Calculated properties

Task: estimate the a fit to the RPA's screening (on r²SCAN's bands) result for Y4Ti3O12 (P-1).
Answer: inverse range of the screening 1.42 Å⁻¹

Task: estimate the Boltzmann equation in r²SCAN+rVV10 result for ordered Mg₀.₂₅Zn₀.₇₅Te (#121).
Answer: share of the lattice thermal conductivity that is tunnelling between modes at 300 K by the Boltzmann equation in r2SCAN 0.71 %, ratio of the best direction's lattice thermal conductivity to the worst's at 300 K by the Boltzmann equation in r2SCAN 1.03, lattice thermal conductivity in its worst direction at 300 K by the Boltzmann equation in r2SCAN 12.75 W/(m K), mean width of the phonons, as a share of their frequency, at 300 K by the Boltzmann equation in r2SCAN 1.03 % and mean lattice thermal conductivity in r2SCAN with dispersion forces at 300 K 13.0 W/(m K)